1. Ca2HgI4 (space group No. 166), sheet, 2 layers thick: r²SCAN+rVV10 mean electron effective mass 0.57 electron masses
2. Cs2CdGeS3O (space group No. 1): DFT (r2SCAN) mean electron effective mass 0.44 electron masses